According to HISS, C on the O site in monoclinic HfO₂ [P2₁/c, #14] (3-fold Hf-coordinated O site, mean distance 2.08 Å, total magnetic moment 1 μB for q = +3 and 0 μB for q = +2) (remark: it has rearranged away from the named sites; one charge is never the lowest (negative U); the spin is unsure; such values missed their lab check) has a full width at half maximum of the emission band at 0 K for electron capture at charge +3 of 0.55 eV. According to DFT (r2SCAN), Ca on Si's site in 4H-SiC [P63mc] (on the quasi-cubic site of Si, net spin 1 μB at charge -1 and 0 μB at charge -2) (remark: such values missed their lab check) has a full width at half maximum of the emission band at 0 K for electron capture at charge -1 of 0.38 eV and a spectral width of the emission at T = 0 K (h⁺ capture, initial q = -2) of 0.28 eV. At the DD-r2SCAN level, S on the N site in β-Si₃N₄ [P6₃/m, #176] (N site with Si coordination number 3 and average bond distance 1.74 Å, supercell moment 0 μB for charge -1, 1 μB for charge -2, metastable atomic arrangement for charge -1) (remark: it has rearranged away from the named sites; one charge is never the lowest (negative U); such values missed their lab check) shows a full width at half maximum of the emission band at 0 K for electron capture at charge -1 of 0.50 eV and a spectral width of the emission at T = 0 K (h⁺ capture, initial q = -2) of 0.50 eV. According to HISS, Mn on Si's site in diamond cubic Si [Fd-3m] (net spin 4 μB at charge -1 and 5 μB at charge -2) (remark: such values missed their lab check) has a full width at half maximum of the emission band at 0 K for electron capture at charge -1 of 0.12 eV and a spectral width of the emission at T = 0 K (h⁺ capture, initial q = -2) of 0.12 eV.